Simulation summary

crystal, space group, case, functional, result
CsCaAt3, P6_3/mmc, "K_Cs center, on 1 of 6 sublattice sites", r2SCAN+rVV10, theoretical largest energy gap near the Fermi level 3.133 eV; theoretical HOMO-LUMO gap 3.133 eV
La2NbO5, I4/m, -, LDA, theoretical largest energy gap near the Fermi level 1.595 eV; theoretical HOMO-LUMO gap 1.595 eV
Ba2CuWO6, I4/mmm, "F_i (q = 0) center, simulation box of 30 atoms", r2SCAN+D3(BJ)-ATM, theoretical largest energy gap near the Fermi level 0.821 eV; theoretical HOMO-LUMO gap 0.000 eV
Mg2InVO6, R3, "Va_V (q = 0) center, simulation box of 40 atoms", r2SCANh, theoretical largest energy gap near the Fermi level 1.088 eV; net spin magnetisation per cell 5 μ_B; maximum site-projected spin moment 0.699 μ_B